Simulation summary

- the gas-phase dissociative electron attachment e⁻ + ZnFCl → ZnF + Cl⁻: PBE0-D3(BJ)//ωB97X-D3(BJ) (remark: not checked against measurements) 0 K thermochemical limit for the reaction 0.79 eV
- Si dangling bond (back-bonded to one Ge, one O and one Si) with added H near the interface between HfO2/SiO2 and Si0.5Ge0.5(001) strained to the Si lattice, 0.4 Å deep in Si0.5Ge0.5 from interface 4, the bottom (001) face of Si0.5Ge0.5 in contact with SiO2: HSE (remark: one site in one model; a lower structure may be missing; this method missed its lab check) reaction energy ΔE of passivation by atom exchange with H2 molecules, for a Fermi level in the middle of the Si0.5Ge0.5 band gap (ΔE < 0 if exothermic) -1.37 eV
- the gas-phase dissociative electron attachment e⁻ + MoHCl → MoCl + H⁻: B2GP-PLYP-D3(BJ)//ωB97X-D3(BJ) (remark: not checked against measurements) 0 K thermochemical limit for the reaction 1.89 eV
- AlN(10-10) surface with every topmost Al capped by one OH and every topmost N by one H, Hf atom (in Cl3Hf; bonded to 3 Cl, and to 2 O of the surface) of the adsorbed product of the step O-H* + HfCl4 → O-HfCl3* + HCl, surface coverage 1.08 nm⁻²: r²SCAN+rVV10 (remark: the surface is metastable, as it has a lower form; the product may have lower forms) minimum Hf–Cl bond length 2.36 Å, longest Hf–Cl bond length 2.40 Å, shortest Hf(adsorbate)–O(surface) bond length 1.89 Å, longest Hf–O(surf) bond length 2.26 Å, height h above the top non-H atom of the adsorbate-free slab 1.5 Å
- the aqueous equilibrium [Y(NH3)(H2O)7]³⁺ ⇌ [Y(NH3)(OH)(H2O)6]²⁺ + H⁺: ωB97M-V/SMD//B3LYP-D4 with 12 explicit outer waters plus a DLPNO-CCSD(T) correction found without them (remark: the same calculation in ωB97M-V/SMD missed its lab check; the method's mean absolute error on like measurements is 1.9 log units) pKa (25 °C) 6.4
- reaction of adsorbed MoO(NH3)Cl3 to form adsorbed MoO(HCl)(NH2)Cl2 at the molybdenum/nitrogen-terminated (001) face of beta-phase Mo2N: RPBE//rev-vdW-DF2 barrier height from the adsorbed reactant to the transition state 1.37 eV
- HfO2:(Al,Ta) in the polar Pca2₁ phase, on 12.5% and 12.5% of cation sites respectively, all stresses relaxed to zero, one SQS model Hf24Al4Ta4O64, homogeneous (not domain-wall) switching with polar and spacer layers swapped: GGA-PBEsol (remark: the same calculation in r2SCAN+rVV10 missed its lab check; real films switch at far lower fields) intrinsic coercive field for forward switching, from the steepest slope of the energy path 10.3 MV/cm, intrinsic Ec from the steepest slope of the path (backward) 8.3 MV/cm
- N on O's site in a stack of monoclinic HfO2(001) between TaN(001) electrodes, interface #1, 2.1 Å from the electrode's outermost atomic layer, first shell of 2 Hf and 1 Ta, 7.5×10¹³/cm²: r²SCAN (remark: one site in one model) number of electrons transferred from the defect to the electrode (Bader) 0.38, shortest bond length of the N atom, to Ta 1.98 Å, charge state of the N atom by Bader charge partitioning -1.75 e
- bare, unpassivated (-111) surface of the monoclinic polymorph of ZrO2, F atom (in ClF; bonded to Cl, and to Zr of the surface) of reacted ClF3 (split into ClF (on O and Zr) and 2 × F (on Zr)), surface coverage 0.75 nm⁻²: r²SCAN+rVV10 (remark: other products may be lower) internuclear distance of the fluorine-chlorine bond 1.73 Å, F–Zr bond length to the surface 2.54 Å, height h above the top non-H atom of the adsorbate-free slab 1.3 Å
- indium gallium oxide (amorphous, 3 In per 1 Ga), In atom (with a share of the trapped electrons; neighbours O at 2.05, 2.19, 2.28 and 2.57 Å; nearest metal Ga at 2.56 Å; 3.24 Å from the defect) at interstitial H (charge -1; as a hydroxyl; nearest metals In at 2.7 Å, In at 2.7 Å, In at 2.7 Å, Ga at 2.8 Å and In at 3.2 Å): r²SCAN (remark: a learned potential made the glass; metals trap two of the electrons, and in HSE06 such forms are almost never as stable as charge +1; includes a lasting rearrangement of the glass) excess s-electron population in the atomic sphere over that of the same atom in the absence of the defect 0.15
- monoclinic gallium oxide, N_O defect, threefold-coordinated O site with two tetrahedral Ga neighbors, neutral charge state, 1 unpaired electron, defect concentration 1 × 10²⁰ cm⁻³: PBEsol (partly with r²SCAN force constants) + T-matrix and Boltzmann transport (remark: the same calculation in r2SCAN missed its lab check; leaves out scattering by the defect's spin or reorientation; the longest shear waves are probably too slow) average phonon-defect scattering rate at 1 THz due to the mass difference only 6.8e-05 ns⁻¹
- Mg at the Cu(111)/bcc Ta(110) coincidence interface, 1 solute per 0.78 nm², 14:10 surface unit cell match, twist angle 10.2°, Ta strain 3.1% and -2.7%: GGA-PBEsol (remark: not checked against measurements; an idealized interface, with no sites tried inside the Ta) segregation energy at the most stable site, relative to a substitutional site in bulk Cu (negative = favorable segregation) -0.18 eV